Task: estimate the r2SCAN+rVV10 result for TlI3 (#166) (remark: without LO-TO splitting).
Answer: highest phonon wavenumber at q = 0 (without LO–TO splitting) 125 cm⁻¹